DFT results

| Compound | Space group | System | Method | Remark | Principal ¹⁷⁷Hf hyperfine value (smallest in size) [MHz] | Principal ¹⁷⁷Hf hyperfine value (middle in size) [MHz] | Principal ¹⁷⁷Hf hyperfine value (largest in size) [MHz] |
|---|---|---|---|---|---|---|---|
| HfO2 | Pca21 | Si on Hf's site next to interstitial O, charge +1, spin 1/2, about C1 symmetry, nucleus: Hf with 8 O at 2.03 to 2.87 Å, 2.87 Å from the atom with the most spin | HSE06 | the electron may be partly the host's own; the isotropic part lacks core polarization | -1.52 | 1.54 | -1.64 |